Within optB88-vdW//rev-vdW-DF2, the reaction Al(CH3)3Cl* + Rh(CO)2* → Al(CH3)2Cl* + Rh(CH3)(CO)2* on the Al/Rh-terminated RhAl(110) surface (remark: this method puts whole depositions too far uphill; a pose with a barely broken bond is lower) is found to have a reaction energy at infinite separation of the adsorbed species of -0.33 eV. gaseous O2 (name: oxygen) was studied in r2SCAN-D4//ωB97X-D3(BJ), where its AIE equals 12.46 eV. Within RPBE-D3//r2SCAN+rVV10, Si(nPr)(OMe)3 adsorbed on amorphous SiO2 with 4.1 F per nm² (coverage 0.69 per nm², intact) (remark: not checked against measurements; one small patch, and a learned potential made the glass; the surface is metastable, as it has a lower form) is found to have an E_ad (negative values indicate attraction to the surface) of -0.68 eV. Within ωB97M-V/SMD//B3LYP-D4 with no outer waters, the aqueous conversion of [Ge(C2H3O2)(OH)3(H2O)] (trigonal bipyramidal, singlet, ligand bound by 1 carboxyl O) to [Ge(C2H4O2)(OH)4] (trigonal bipyramidal, singlet, ligand bound by 1 carboxyl O, protonated at carboxyl O) (balanced by liquid water; ligand, in any protonation state: acetate) (remark: not checked against measurements) is found to have a standard free energy change ΔG° at 25 °C of 0.5 kJ mol⁻¹. the surface reaction AlBr2_ads → AlBr_ads + Br_ads on single-crystal W(110) was studied in harmonic transition-state theory on rev-vdW-DF2 (remark: this method missed its lab check on barriers; the barrier may be far too high, as the path may not begin at the reactant's lowest pose; the path may not begin at the reactant's pose; the saddle is mainly another motion than the bond's breaking), where its lg(k_rev/s⁻¹) at 300 °C, site-normalised, unit coverages equals 5.8. Al(CH3)2Cl2* + Ti(CH3)Cl2* -> Ti(CH3)2Cl2* + Al(CH3)Cl2* on γ-TiAl(110) with Al termination was studied in harmonic transition-state theory on rev-vdW-DF2 (remark: this method missed its lab check on barriers; only an estimate, as no saddle converged), where its log10 of the forward rate coefficient in s⁻¹ per surface site at 200 °C, for unit coverages of the reactants equals 3.2, its log10 of the forward rate coefficient in s⁻¹ per surface site at 300 °C, for unit coverages of the reactants equals 4.7, its log10 of the forward rate coefficient in s⁻¹ per surface site at 400 °C, for unit coverages of the reactants equals 5.7 and its lg(k_rev/s⁻¹) at 300 °C, site-normalised, unit coverages equals 0.9. the Rb–Cd pair (neutral atoms, isolated) (lowest electronic state found, head-on collision, by centre-of-mass energy) was studied in scalar-relativistic PBE0 (remark: not checked against measurements), where its internuclear separation at closest approach for E = 1000 eV equals 0.677 Å and its internuclear separation at closest approach for E = 3000 eV equals 0.4769 Å. NH3-adsorbed hydroxylated anatase TiO2 (001) surface, 4.7 terminal OH groups/nm² (coverage 0.78 per nm², reacted: NH4 (with H from the surface, unbound)) was studied in ωB97M-V//r2SCAN+rVV10 (remark: not checked against measurements; the real surface's reconstruction is left out; other products may be lower), where its energy of reactive adsorption from the gas phase, negative for exothermic adsorption equals -0.78 eV. The neutral W vacancy in tungsten disilicide (WSi2) (I4/mmm, No. 139) was studied in RPBE on r2SCAN geometries (remark: not checked against measurements; may not be converged with the cell's size), where its E_form vs. elemental bulk W equals 2.83 eV. An O atom (bonded to 3 In and 1 Ga; to 2 In and 1 Ga without the defect; 2.71 Å from the defect) at interstitial H (charge -1; as a hydroxyl; nearest metals Ga at 2.5 Å, Ga at 2.6 Å, In at 2.7 Å, In at 2.7 Å and In at 2.8 Å) in amorphous multicomponent oxide with In, Ga and Zn cations in a mole ratio of 2:1:1 was studied in DFT (r2SCAN) (remark: not checked against measurements; a learned potential made the glass; metals trap two of the electrons, and in HSE06 such forms are almost never as stable as charge +1; includes a lasting rearrangement of the glass; without the cell's charged background, about 0.2 eV higher per unit of positive charge; with the core hole its sign may differ), where its ΔE_B(O 1s, initial state) with respect to the pristine-film O average equals 0.13 eV and its defect-induced initial-state shift in the O 1s binding energy of the same atom equals 0.45 eV. An O atom (bonded to 2 In, 1 Ga and 1 Zn; 3.51 Å from the defect) at interstitial H (charge -1; as H on metal; nearest metals In at 1.7 Å, Zn at 1.9 Å, Ga at 2.3 Å, Ga at 2.9 Å and In at 3.3 Å) in amorphous multicomponent oxide with In, Ga and Zn cations in a mole ratio of 1:3:2 was studied in DFT (r2SCAN) (remark: such values missed their lab check; a learned potential made the glass; usually not the lowest form at this charge), where its ¹⁷O quadrupole coupling constant (C_Q) equals -2.78 MHz and its EFG tensor asymmetry equals 0.27. dissociative electron capture by Co(SiCl3) in the gas phase to form Co⁻ and SiCl3 was studied in ωB97M-V//ωB97X-D3(BJ) (remark: not checked against measurements), where its 0 K thermochemical limit for the reaction equals 1.85 eV. Within PBEsol ΔSCF on r2SCAN+rVV10 geometries, an O atom (bonded to 2 Ge of the surface) of reacted O2 (split into 2 × O (on Ge)) on clean Ge(100)-p(2×2) with buckled dimers (coverage 0.78 per nm²) (remark: other products may be lower) is found to have an O 1s core ionization energy (relative to the vacuum level of the surface with no adsorbate, calibrated using one experimental peak) of 534.66 eV. Rh(CH2CHCH2)3 adsorbed on Rh(111) precovered with 10.2 O per nm² (1.57 nm² cell) was studied in RPBE//rev-vdW-DF2 (remark: the same calculation in rev-vdW-DF2 missed its lab check on clean surfaces), where its adsorption energy, with more negative values meaning stronger binding equals 0.53 eV. Ag1 Lu1 Sn1 (P-62m, No. 189) (r2SCAN structure) was studied in DFT (r2SCAN), where its ballistic conductance per unit area across the (0001) plane equals 0.135 ×10¹⁵ S/m², its ballistic conductance per unit area across the (10-10) plane equals 0.0822 ×10¹⁵ S/m², its ballistic conductance per unit area across the (11-20) plane equals 0.0799 ×10¹⁵ S/m² and its ballistic conductance per unit area across the (10-11) plane equals 0.124 ×10¹⁵ S/m². Within rev-vdW-DF2, the reaction CoCp(CO)* → Co(CO)* + (Cp)* on Al/Co-terminated CoAl(110) (remark: this method missed its lab check; DFT didn't follow the whole path) is found to have an activation energy from the adsorbed reactant of 1.25 eV.